DFT results

## Ca4MgTe4S (space group Immm)
DFT (r2SCAN) results
remark: doubtful: the cell and its end members may not have kept one structure
energy of mixing from Ca4MgS5 and Ca4MgTe5 in the Immm structure: 33.85 meV/atom